Task: estimate the r²SCAN molecular dynamics result for the recoil ejection of HfCl from the surface of a-HfO2 with 6.7 OH per nm², modified by swapping OH for Cl at 5.0 per nm² (HfCl given 13.25 eV along the outward surface normal as one unit, bound by 3 Hf-O and 2 Hf-Cl bonds, Hf 2.36 Å beneath the top atom, 1.19 nm² cell, T = 0 K, one MD run, leaving fragment counted as the kicked atoms and any ligands that stayed on them, without those that detached) (remark: may be off, as the trajectory didn't conserve energy well; a learned potential made the glass).
Answer: surface-ward force on the departing fragment at 14.8 fs 5.36 eV/Å, surface-ward force on the departing fragment at 32.8 fs 7.22 eV/Å, surface-ward force on the departing fragment at 52.3 fs 5.33 eV/Å, surface-ward force on the departing fragment at 79.23 fs 4.44 eV/Å, surface-ward force on the departing fragment at 115.23 fs 0.10 eV/Å and surface-ward force on the departing fragment at 154.23 fs 1.67 eV/Å